Computed values

* SrPtF6 (space group Fm-3m, no. 225), +1.5% biaxial strain in the (001) plane: r2SCAN (remark: doubtful) harmonic mean of the directional hole effective masses 6.470 m_e
* Hf2PbC (space group P63/mmc): AM05 calculated electronic band gap 0.00 eV